Calculated properties

The (001) surface of Zn3In in Cmcm (8.4 Å film) was studied in DFT-PBEsol, where its WF equals 4.39 eV.